Calculated properties

Q: What does r2SCAN meta-GGA give for an O atom (neighbours Zn at 1.97 Å (which has 4 O), In at 2.18 Å (6 O), In at 2.21 Å (5 O), In at 2.27 Å (4 O); 2.56 Å from the defect) at an O vacancy with one H 3.7 Å away (charge 0; as H on metal; the missing O was bonded to 2 In and 1 Ga; the metals nearest to the vacant site are In at 2.0 Å, Zn at 2.2 Å, Zn at 2.6 Å, Zn at 2.7 Å and Ga at 2.9 Å) in InGaZnO4 quenched into the amorphous state at 270 K ps⁻¹ (remark: not checked against measurements; a learned potential made the glass; it may ionize in a larger cell)?
A: The one-third of the trace of the ¹⁷O hyperfine tensor is -138 MHz, the smallest-magnitude principal component of the oxygen-17 hyperfine interaction is -124 MHz, the principal ¹⁷O hyperfine coupling constant of intermediate magnitude is -125 MHz and the largest-magnitude ¹⁷O A-tensor principal component is -166 MHz.